Simulation summary

compound; symmetry; case; theory; result
Ba6NiAu intermetallic; P-31c; same cell size and shape as Ba6NiCu; r²SCAN; "elastic modulus C33 28.79 GPa; elastic modulus C44 6.64 GPa; isotropic Poisson ratio (VRH) 0.266; longitudinal sound speed in the polycrystalline material 2.271 km s⁻¹; transverse acoustic velocity v_T in polycrystalline form 1.282 km s⁻¹; elastic-constant Debye temperature T_D 115.1 K"
hafnium zirconium nitride HfZr2N; Immm; -; LDA; computed band gap 0.00 eV
calcium lanthanum zirconium oxide CaLa2ZrO6; R3; -; r²SCAN; computed minimum direct energy gap 5.010 eV
ordered Mg0.25Hg0.75Se; Fmm2; -; PBEsol; cell volume per atom 28.3 Å³ per atom